Simulation summary

BeP4Si2Zn (#82), mobile holes (h⁺) / HSE06 with spin–orbit coupling / Seebeck coefficient at 900 K and a carrier concentration of 1e+18 cm⁻³: 709 μV/K / Seebeck coefficient at 900 K and a carrier concentration of 1e+19 cm⁻³: 511 μV/K / Seebeck coefficient at 900 K and a carrier concentration of 1e+20 cm⁻³: 315 μV/K / Seebeck coefficient at 900 K and a carrier concentration of 1e+21 cm⁻³: 138 μV/K
tetragonal BiLaOS2, electrons as charge carriers / r²SCAN with spin–orbit coupling (remark: The undoped crystal's own electrons and holes change the coefficient by 10 μV/K or more up to 10¹⁸ per cm³ at 600 K and up to 10¹⁹ at 900 K, and the second set's often at heavier doping and lower temperature too. Those values hang on the gap, and on giving electrons and holes the same relaxation time. r2SCAN usually makes a gap too narrow. HSE06 gives these bands a gap of 0.68 eV) / Seebeck coefficient at 900 K and a carrier concentration of 1e+18 cm⁻³: -152 μV/K / Seebeck coefficient at 900 K and a carrier concentration of 1e+19 cm⁻³: -269 μV/K / Seebeck coefficient at 900 K and a carrier concentration of 1e+20 cm⁻³: -179 μV/K / Seebeck coefficient at 900 K and a carrier concentration of 1e+21 cm⁻³: -61 μV/K
BaHfN2 (P4/nmm), holes / HSE06 with spin–orbit coupling / Seebeck coefficient at 900 K and a carrier concentration of 1e+18 cm⁻³: 753 μV/K / Seebeck coefficient at 900 K and a carrier concentration of 1e+19 cm⁻³: 555 μV/K / Seebeck coefficient at 900 K and a carrier concentration of 1e+20 cm⁻³: 359 μV/K / Seebeck coefficient at 900 K and a carrier concentration of 1e+21 cm⁻³: 176 μV/K
AlCuHg2S4 (#82), electrons as charge carriers / r²SCAN with spin–orbit coupling (remark: The undoped crystal's own electrons and holes change the coefficient by 10 μV/K or more up to 10¹⁸ per cm³ at 600 K and up to 10¹⁹ at 900 K, and the second set's often at heavier doping and lower temperature too. Those values hang on the gap, and on giving electrons and holes the same relaxation time. r2SCAN usually makes a gap too narrow. HSE06 gives these bands a gap of 1.33 eV) / Seebeck coefficient at 900 K and a carrier concentration of 1e+18 cm⁻³: -220 μV/K / Seebeck coefficient at 900 K and a carrier concentration of 1e+19 cm⁻³: -190 μV/K / Seebeck coefficient at 900 K and a carrier concentration of 1e+20 cm⁻³: -79 μV/K
O8W2Zr (#164), electrons as charge carriers / HSE06 with spin–orbit coupling / Seebeck coefficient at 900 K and a carrier concentration of 1e+18 cm⁻³: -703 μV/K / Seebeck coefficient at 900 K and a carrier concentration of 1e+19 cm⁻³: -506 μV/K / Seebeck coefficient at 900 K and a carrier concentration of 1e+20 cm⁻³: -312 μV/K / Seebeck coefficient at 900 K and a carrier concentration of 1e+21 cm⁻³: -143 μV/K
KNbS2 (#194), electrons as charge carriers / HSE06 with spin–orbit coupling / Seebeck coefficient at 900 K and a carrier concentration of 1e+18 cm⁻³: -751 μV/K / Seebeck coefficient at 900 K and a carrier concentration of 1e+19 cm⁻³: -558 μV/K / Seebeck coefficient at 900 K and a carrier concentration of 1e+20 cm⁻³: -360 μV/K / Seebeck coefficient at 900 K and a carrier concentration of 1e+21 cm⁻³: -169 μV/K
Ga2Te5 (I4/m), holes / HSE06 with spin–orbit coupling / Seebeck coefficient at 900 K and a carrier concentration of 1e+18 cm⁻³: 715 μV/K / Seebeck coefficient at 900 K and a carrier concentration of 1e+19 cm⁻³: 518 μV/K / Seebeck coefficient at 900 K and a carrier concentration of 1e+20 cm⁻³: 320 μV/K / Seebeck coefficient at 900 K and a carrier concentration of 1e+21 cm⁻³: 124 μV/K
palmierite-type O8P2Sr3, mobile holes (h⁺) / HSE06 with spin–orbit coupling / Seebeck coefficient at 900 K and a carrier concentration of 1e+18 cm⁻³: 830 μV/K / Seebeck coefficient at 900 K and a carrier concentration of 1e+19 cm⁻³: 632 μV/K / Seebeck coefficient at 900 K and a carrier concentration of 1e+20 cm⁻³: 434 μV/K / Seebeck coefficient at 900 K and a carrier concentration of 1e+21 cm⁻³: 239 μV/K
Ba2PtH6 (Cmce), electrons / HSE06 with spin–orbit coupling / Seebeck coefficient at 900 K and a carrier concentration of 1e+18 cm⁻³: -699 μV/K / Seebeck coefficient at 900 K and a carrier concentration of 1e+19 cm⁻³: -501 μV/K / Seebeck coefficient at 900 K and a carrier concentration of 1e+20 cm⁻³: -307 μV/K / Seebeck coefficient at 900 K and a carrier concentration of 1e+21 cm⁻³: -136 μV/K
zavaritskite (BiOF) (P4/nmm), holes / HSE06 with spin–orbit coupling / Seebeck coefficient at 900 K and a carrier concentration of 1e+18 cm⁻³: 818 μV/K / Seebeck coefficient at 900 K and a carrier concentration of 1e+19 cm⁻³: 620 μV/K / Seebeck coefficient at 900 K and a carrier concentration of 1e+20 cm⁻³: 422 μV/K / Seebeck coefficient at 900 K and a carrier concentration of 1e+21 cm⁻³: 228 μV/K
InLa2O6Sc (#14), mobile holes (h⁺) / HSE06 with spin–orbit coupling / Seebeck coefficient at 900 K and a carrier concentration of 1e+18 cm⁻³: 773 μV/K / Seebeck coefficient at 900 K and a carrier concentration of 1e+19 cm⁻³: 575 μV/K / Seebeck coefficient at 900 K and a carrier concentration of 1e+20 cm⁻³: 379 μV/K / Seebeck coefficient at 900 K and a carrier concentration of 1e+21 cm⁻³: 202 μV/K
Cd4S2SeTe (#121), electrons as charge carriers / r²SCAN with spin–orbit coupling / Seebeck coefficient at 900 K and a carrier concentration of 1e+18 cm⁻³: -376 μV/K / Seebeck coefficient at 900 K and a carrier concentration of 1e+19 cm⁻³: -193 μV/K / Seebeck coefficient at 900 K and a carrier concentration of 1e+20 cm⁻³: -69 μV/K